{"compound": "Bi2Ti4O11", "space_group": "C2/c", "system": "O vacancy, site 8f at 0.18 0.26 0.72", "method": "HSE", "remark": "further charges may be stable", "charge-state transition level (2+/0) referenced to the VBM [eV]": 2.76, "charge-state transition level (2+/0) under the CBM [eV]": 0.84}
{"compound": "monoclinic HfO2", "space_group": "P21/c", "system": "Sr on Hf's site next to Ti on Hf's site", "method": "HSE", "remark": "shallow levels aren't counted", "lowest stable net charge [e]": -3}